DFT results

| Crystal | System | Theory | Si-O bond distance (bond to the leaving group) [Å] | Si-F bond length (entering group) [Å] | Angle between the newly bound group and the leaving group at the reaction center [deg] |
|---|---|---|---|---|---|
| the intermediate in the aqueous cleavage of the Si-O bond of Si(OH)3-OC2H5 (a cluster model of deposited SiO2) by F⁻ | 3 further explicit waters, etchant at 1 mol/L, associative path; at this point: adduct | B3LYP-D4/C-PCM | 1.755 | 1.764 | 178 |